slab model of the orthorhombic Pca21 Hf0.5Zr0.5O2 (011) surface (free-standing, 8 cation layers), polar axis c, Hf and Zr in alternate planes, with 1 × (F⁻ added on the positive face and H⁺ added on the negative face) per 37 Å² cell by LDA on r2SCAN+rVV10 geometries (remark: not checked against measurements; the bare film is only metastable) => formation energy per pair of surface charges from the clean film and HF (negative when energetically favoured) -3.482 eV